DFT results

crystal	symmetry	system	functional	remark	result
wurtzite aluminum nitride	-	$\mathrm{Si_{Al}}$-$\mathrm{N_{i}}$, in its lowest form at each charge	HSE06	not checked against measurements	lowest principal value of the force dipole tensor at defect charge q = +1, Fermi level at the top of the valence band (positive when it dilates the crystal) 1.6 eV; intermediate principal double-force moment of the defect (elastic dipole, positive = expansive), charge +1, Fermi level at the top of the valence band 7.4 eV; P$_{max}$(q = +1, E$_{F}$ = E$_{VBM}$), largest eigenvalue of the elastic dipole tensor (positive = expansion) 19.7 eV
monoclinic ZrO2	P21/c	Nb on Zr's site, in its lowest form at each charge	DD-r2SCAN	not checked against measurements	lowest principal value of the force dipole tensor at defect charge q = +1, Fermi level at the top of the valence band (positive when it dilates the crystal) -9.3 eV; intermediate principal double-force moment of the defect (elastic dipole, positive = expansive), charge +1, Fermi level at the top of the valence band -5.4 eV; P$_{max}$(q = +1, E$_{F}$ = E$_{VBM}$), largest eigenvalue of the elastic dipole tensor (positive = expansion) -3.2 eV
3C-silicon carbide	-	$\mathrm{B_{C}}$-$\mathrm{V_{C}}$, in the lowest form on its migration path	HSE06	not checked against measurements	lowest principal value of the force dipole tensor at defect charge q = +1, Fermi level at the top of the valence band (positive when it dilates the crystal) 3.1 eV; intermediate principal double-force moment of the defect (elastic dipole, positive = expansive), charge +1, Fermi level at the top of the valence band 6.0 eV; P$_{max}$(q = +1, E$_{F}$ = E$_{VBM}$), largest eigenvalue of the elastic dipole tensor (positive = expansion) 8.0 eV
β-silicon nitride	No. 176	$\mathrm{B_{i}}$ center, in the lowest form on its migration path	PBEsol	not checked against measurements	lowest principal value of the force dipole tensor at defect charge q = +1, Fermi level at the top of the valence band (positive when it dilates the crystal) 4.1 eV; intermediate principal double-force moment of the defect (elastic dipole, positive = expansive), charge +1, Fermi level at the top of the valence band 5.5 eV; P$_{max}$(q = +1, E$_{F}$ = E$_{VBM}$), largest eigenvalue of the elastic dipole tensor (positive = expansion) 20.0 eV
diamond cubic Si	Fd-3m	Zn on Si's site next to a vacancy of Si, in its lowest form at each charge	HSE06	the spin is unsure	lowest principal value of the force dipole tensor at defect charge q = -2, Fermi level at the top of the valence band (positive when it dilates the crystal) -13.2 eV; intermediate principal double-force moment of the defect (elastic dipole, positive = expansive), charge -2, Fermi level at the top of the valence band -4.2 eV; P$_{max}$(q = -2, E$_{F}$ = E$_{VBM}$), largest eigenvalue of the elastic dipole tensor (positive = expansion) -4.2 eV
tetragonal hafnium silicate (HfSiO$_{4}$)	No. 141	$\mathrm{P_{Si}}$-$\mathrm{H_{i}}$, in its lowest form at each charge	r2SCAN	the pair may not be bound; not checked against measurements	lowest principal value of the force dipole tensor at defect charge q = +2, Fermi level at the top of the valence band (positive when it dilates the crystal) -1.7 eV; intermediate principal double-force moment of the defect (elastic dipole, positive = expansive), charge +2, Fermi level at the top of the valence band -0.4 eV; P$_{max}$(q = +2, E$_{F}$ = E$_{VBM}$), largest eigenvalue of the elastic dipole tensor (positive = expansion) 5.5 eV
C	Fd-3m	Li on C's site, in its lowest form at each charge	r2SCAN	-	lowest principal value of the force dipole tensor at defect charge q = -1, Fermi level at the top of the valence band (positive when it dilates the crystal) 10.9 eV; intermediate principal double-force moment of the defect (elastic dipole, positive = expansive), charge -1, Fermi level at the top of the valence band 12.6 eV; P$_{max}$(q = -1, E$_{F}$ = E$_{VBM}$), largest eigenvalue of the elastic dipole tensor (positive = expansion) 23.5 eV
sinoite (disilicon dinitride oxide)	-	$\mathrm{N_{O}}$ center, in its lowest form at each charge	HSE06	the supercell may bias an open shell's anisotropy; not checked against measurements	lowest eigenvalue of the elastic dipole tensor in charge state 0 (positive for lattice expansion) 1.2 eV; second-largest principal component of the elastic dipole tensor for charge state 0 (positive if the defect expands the lattice) 2.9 eV; maximum eigenvalue of the elastic dipole tensor P$_{ij}$ for q = 0 (positive = expansive) 4.1 eV
zircon-type ZrSiO$_{4}$	-	$\mathrm{V_{Si}}$-$\mathrm{H_{i}}$, in its lowest form at each charge	r2SCAN	not checked against measurements	lowest principal value of the force dipole tensor at defect charge q = -3, Fermi level at the top of the valence band (positive when it dilates the crystal) 10.2 eV; intermediate principal double-force moment of the defect (elastic dipole, positive = expansive), charge -3, Fermi level at the top of the valence band 11.7 eV; P$_{max}$(q = -3, E$_{F}$ = E$_{VBM}$), largest eigenvalue of the elastic dipole tensor (positive = expansion) 20.1 eV
monoclinic ordered Hf$_{0.5}$Zr$_{0.5}$O$_{2}$	No. 7	$\mathrm{C_{O}}$ center, an ordered alloy, in its lowest form at each charge	r2SCAN	not checked against measurements	lowest principal value of the force dipole tensor at defect charge q = -2, Fermi level at the top of the valence band (positive when it dilates the crystal) 4.3 eV; intermediate principal double-force moment of the defect (elastic dipole, positive = expansive), charge -2, Fermi level at the top of the valence band 14.5 eV; P$_{max}$(q = -2, E$_{F}$ = E$_{VBM}$), largest eigenvalue of the elastic dipole tensor (positive = expansion) 15.5 eV
Ta	Im-3m	interstitial B, in the lowest form on its migration path	PBEsol	this method missed its lab check	lowest principal elastic dipole moment (positive sign: defect expands the lattice) 9.5 eV; intermediate eigenvalue of the elastic dipole tensor (positive for lattice expansion) 9.5 eV; P$_{1}$ (elastic dipole principal values ordered P$_{1}$ ≥ P$_{2}$ ≥ P$_{3}$, positive for dilatation of the crystal) 19.4 eV
ferroelectric orthorhombic hafnium oxide	-	$\mathrm{F_{O}}$-$\mathrm{H_{i}}$, in its lowest form at each charge	DD-r2SCAN	not checked against measurements	lowest eigenvalue of the elastic dipole tensor in charge state 0 (positive for lattice expansion) -1.4 eV; second-largest principal component of the elastic dipole tensor for charge state 0 (positive if the defect expands the lattice) 4.1 eV; maximum eigenvalue of the elastic dipole tensor P$_{ij}$ for q = 0 (positive = expansive) 8.9 eV
alpha-alumina	No. 167	$\mathrm{C_{O}}$ center, in its lowest form at each charge	HSE06	the supercell may bias an open shell's anisotropy; not checked against measurements	lowest eigenvalue of the elastic dipole tensor in charge state 0 (positive for lattice expansion) 4.3 eV; second-largest principal component of the elastic dipole tensor for charge state 0 (positive if the defect expands the lattice) 4.7 eV; maximum eigenvalue of the elastic dipole tensor P$_{ij}$ for q = 0 (positive = expansive) 16.7 eV
cubic boron nitride (BN)	No. 216	$\mathrm{H_{i}}$ center, in the lowest form on its migration path	HSE06	not checked against measurements	lowest principal value of the force dipole tensor at defect charge q = -1, Fermi level at the top of the valence band (positive when it dilates the crystal) 10.4 eV; intermediate principal double-force moment of the defect (elastic dipole, positive = expansive), charge -1, Fermi level at the top of the valence band 10.4 eV; P$_{max}$(q = -1, E$_{F}$ = E$_{VBM}$), largest eigenvalue of the elastic dipole tensor (positive = expansion) 13.7 eV
β-Ga2O3	C2/m	Li on Ga's site, in its lowest form at each charge	HSEsol	the supercell may bias an open shell's anisotropy; not checked against measurements	lowest eigenvalue of the elastic dipole tensor in charge state 0 (positive for lattice expansion) 0.1 eV; second-largest principal component of the elastic dipole tensor for charge state 0 (positive if the defect expands the lattice) 2.2 eV; maximum eigenvalue of the elastic dipole tensor P$_{ij}$ for q = 0 (positive = expansive) 5.3 eV
C54 titanium disilicide	-	$\mathrm{Ga_{Si}}$ center	PBEsol	not checked against measurements	lowest principal elastic dipole moment (positive sign: defect expands the lattice) 2.5 eV; intermediate eigenvalue of the elastic dipole tensor (positive for lattice expansion) 3.2 eV; P$_{1}$ (elastic dipole principal values ordered P$_{1}$ ≥ P$_{2}$ ≥ P$_{3}$, positive for dilatation of the crystal) 4.2 eV
wurtzite gallium nitride	-	$\mathrm{Y_{Ga}}$-$\mathrm{V_{Ga}}$, in the lowest form on its migration path	HSE06	a rival form or path lies close; not checked against measurements	lowest principal value of the force dipole tensor at defect charge q = -3, Fermi level at the top of the valence band (positive when it dilates the crystal) 1.9 eV; intermediate principal double-force moment of the defect (elastic dipole, positive = expansive), charge -3, Fermi level at the top of the valence band 21.2 eV; P$_{max}$(q = -3, E$_{F}$ = E$_{VBM}$), largest eigenvalue of the elastic dipole tensor (positive = expansion) 22.9 eV
fluorite-type CoSi2	Fm-3m	Ru on Co's site next to a vacancy of Co, in the lowest form on its migration path	PBEsol	a rival form or path lies close; not checked against measurements	lowest principal elastic dipole moment (positive sign: defect expands the lattice) -2.0 eV; intermediate eigenvalue of the elastic dipole tensor (positive for lattice expansion) 2.1 eV; P$_{1}$ (elastic dipole principal values ordered P$_{1}$ ≥ P$_{2}$ ≥ P$_{3}$, positive for dilatation of the crystal) 3.6 eV
c-indium oxide	-	$\mathrm{K_{i}}$ center, in the lowest form on its migration path	HSE06	a rival form or path lies close; not checked against measurements	lowest principal value of the force dipole tensor at defect charge q = +1, Fermi level at the top of the valence band (positive when it dilates the crystal) 11.6 eV; intermediate principal double-force moment of the defect (elastic dipole, positive = expansive), charge +1, Fermi level at the top of the valence band 26.6 eV; P$_{max}$(q = +1, E$_{F}$ = E$_{VBM}$), largest eigenvalue of the elastic dipole tensor (positive = expansion) 26.6 eV
alpha-quartz silica	-	$\mathrm{Cd_{Si}}$ center, in its lowest form at each charge	DD-r2SCAN	a doubtful state; depends on the cell's size; not checked against measurements	lowest eigenvalue of the elastic dipole tensor in charge state 0 (positive for lattice expansion) -18.4 eV; second-largest principal component of the elastic dipole tensor for charge state 0 (positive if the defect expands the lattice) 1.3 eV; maximum eigenvalue of the elastic dipole tensor P$_{ij}$ for q = 0 (positive = expansive) 16.7 eV
wurtzite ZnO	P63mc	interstitial C, in the lowest form on its migration path	HSE06	a rival form or path lies close; not checked against measurements	lowest principal value of the force dipole tensor at defect charge q = +4, Fermi level at the top of the valence band (positive when it dilates the crystal) 33.3 eV; intermediate principal double-force moment of the defect (elastic dipole, positive = expansive), charge +4, Fermi level at the top of the valence band 36.9 eV; P$_{max}$(q = +4, E$_{F}$ = E$_{VBM}$), largest eigenvalue of the elastic dipole tensor (positive = expansion) 36.9 eV
3C-silver	-	$\mathrm{Ni_{Ag}}$-$\mathrm{V_{Ag}}$, in the lowest form on its migration path	PBEsol	a rival form or path lies close; this method missed its lab check	lowest principal elastic dipole moment (positive sign: defect expands the lattice) -8.7 eV; intermediate eigenvalue of the elastic dipole tensor (positive for lattice expansion) -8.6 eV; P$_{1}$ (elastic dipole principal values ordered P$_{1}$ ≥ P$_{2}$ ≥ P$_{3}$, positive for dilatation of the crystal) -8.6 eV
alpha-quartz GeO2	P3121	interstitial F, in the lowest form on its migration path	r2SCAN	a rival form or path lies close; not checked against measurements	lowest principal value of the force dipole tensor at defect charge q = -1, Fermi level at the top of the valence band (positive when it dilates the crystal) 0.6 eV; intermediate principal double-force moment of the defect (elastic dipole, positive = expansive), charge -1, Fermi level at the top of the valence band 4.3 eV; P$_{max}$(q = -1, E$_{F}$ = E$_{VBM}$), largest eigenvalue of the elastic dipole tensor (positive = expansion) 5.4 eV
hexagonal close-packed titanium	-	$\mathrm{Sb_{Ti}}$ center	PBEsol	this method missed its lab check	lowest principal elastic dipole moment (positive sign: defect expands the lattice) 1.5 eV; intermediate eigenvalue of the elastic dipole tensor (positive for lattice expansion) 1.5 eV; P$_{1}$ (elastic dipole principal values ordered P$_{1}$ ≥ P$_{2}$ ≥ P$_{3}$, positive for dilatation of the crystal) 3.6 eV
B20 CoSi	P213	Hf on Co's site	RPBE	not checked against measurements	lowest principal elastic dipole moment (positive sign: defect expands the lattice) 20.0 eV; intermediate eigenvalue of the elastic dipole tensor (positive for lattice expansion) 20.0 eV; P$_{1}$ (elastic dipole principal values ordered P$_{1}$ ≥ P$_{2}$ ≥ P$_{3}$, positive for dilatation of the crystal) 26.3 eV
cubic Y2O3	Ia-3	N on O's site next to a vacancy of Y, in its lowest form at each charge	r2SCAN	the supercell may bias an open shell's anisotropy; not checked against measurements	lowest eigenvalue of the elastic dipole tensor in charge state 0 (positive for lattice expansion) -4.1 eV; second-largest principal component of the elastic dipole tensor for charge state 0 (positive if the defect expands the lattice) 7.0 eV; maximum eigenvalue of the elastic dipole tensor P$_{ij}$ for q = 0 (positive = expansive) 8.4 eV
theta-copper dialuminide	No. 140	$\mathrm{Mg_{Cu}}$ center	RPBE	not checked against measurements	lowest principal elastic dipole moment (positive sign: defect expands the lattice) 7.2 eV; intermediate eigenvalue of the elastic dipole tensor (positive for lattice expansion) 7.2 eV; P$_{1}$ (elastic dipole principal values ordered P$_{1}$ ≥ P$_{2}$ ≥ P$_{3}$, positive for dilatation of the crystal) 8.6 eV
wurtzite beryllium oxide	-	$\mathrm{F_{O}}$-$\mathrm{H_{i}}$, in its lowest form at each charge	r2SCAN	the pair may not be bound; not checked against measurements	lowest principal value of the force dipole tensor at defect charge q = +2, Fermi level at the top of the valence band (positive when it dilates the crystal) 4.5 eV; intermediate principal double-force moment of the defect (elastic dipole, positive = expansive), charge +2, Fermi level at the top of the valence band 6.6 eV; P$_{max}$(q = +2, E$_{F}$ = E$_{VBM}$), largest eigenvalue of the elastic dipole tensor (positive = expansion) 20.9 eV
cassiterite (tin dioxide)	-	$\mathrm{Ag_{Sn}}$ center, in its lowest form at each charge	r2SCAN	the supercell may bias an open shell's anisotropy; not checked against measurements	lowest eigenvalue of the elastic dipole tensor in charge state 0 (positive for lattice expansion) -3.6 eV; second-largest principal component of the elastic dipole tensor for charge state 0 (positive if the defect expands the lattice) -1.2 eV; maximum eigenvalue of the elastic dipole tensor P$_{ij}$ for q = 0 (positive = expansive) 4.5 eV
zincblende gallium arsenide	-	$\mathrm{As_{i}}$ center, in its lowest form at each charge	DD-r2SCAN	-	lowest principal value of the force dipole tensor at defect charge q = -1, Fermi level at the top of the valence band (positive when it dilates the crystal) 9.1 eV; intermediate principal double-force moment of the defect (elastic dipole, positive = expansive), charge -1, Fermi level at the top of the valence band 12.7 eV; P$_{max}$(q = -1, E$_{F}$ = E$_{VBM}$), largest eigenvalue of the elastic dipole tensor (positive = expansion) 18.1 eV